With PW91, we obtain for Zn6SSe3Te2 (P3m1) a hole conductivity effective mass (directional harmonic mean) of 0.209 m_e.
With rVV10, we obtain for BN (P-6m2) (at 8 GPa) a relative volume change of -12.07 %.
With PET-OMat-S (machine-learned potential), we obtain for AgCuSnBi (Pmm2, no. 25) a ΔH_f of 0.08 eV per atom.
Calculations on B3AlP2Sb2 (Amm2, no. 38) (shear strain of +5.4% between the [100] and [010] directions) with PET-OMAD-S (machine-learned potential) yield an energy difference ΔE with respect to the unstrained lattice of 6.130 meV atom⁻¹ and a tangential stress of 2.200 GPa.
Calculations on Ga3P2Sb (I-4m2, no. 119) with PET-OMAD-S (machine-learned potential) yield an incompressibility of 66 GPa.
Calculations on Sb2RuAlO6 (C2/m, no. 12) with DFT-LDA yield a calculated E_g of 0.00 eV.
Calculations on B2 PtMn (Pm-3m) with WC (remark: not the ground state) yield a ΔH_f of -0.24 eV per atom.
Calculations on a two-dimensional (2D) nanosheet of MnNiP2S6 (uniaxial strain ε_xx = +1%, x ∥ shortest lattice vector) with GGA-PBE yield an average distance from each atom to its closest neighbor of 2.146 angstrom, a distance between the outermost atomic planes of 3.171 angstrom, a minimum first-shell coordination distance d_min of Mn of 2.594 angstrom, a maximum first-shell Mn–neighbour separation r_max of 2.609 angstrom and a resulting in-plane strain in the transverse direction of -0.282 %.
With WC, we obtain for ZrVSiGe (Pmm2, no. 25) a DOS near E_F (about ±0.2 eV) of 0.540 states/eV per atom.
Calculations on β-CoAl with EAM (force field) yield a G_H of 106.6 GPa, a modulus of elasticity (Hill average) of 260.8 GPa, a stiffness matrix element C11 of 261.7 GPa, a stiffness matrix element C12 of 104.6 GPa, a stiffness matrix element C44 of 130.8 GPa and a Poisson's ratio (Voigt–Reuss–Hill average) of 0.223. Experiment gives CoAl (Pm-3m) a Young's modulus of 294 GPa (B2).
With GGA-PBEsol, we obtain for ordered In0.5Al0.5N (I-42d, no. 122) (+3.6% (001) biaxial strain) a lowest q = 0 optical phonon frequency ν_opt (minus sign if imaginary) of 152.4 cm⁻¹.
Calculations on FeMn2Ni (P4/mmm) with SevenNet-l3i5 (machine-learned potential) (remark: not the ground state; doubtful: it relaxed to a cell whose proportions differ from the given one's by over 8%; without LO-TO splitting) yield a highest-frequency Γ mode without LO–TO splitting of 236 cm⁻¹.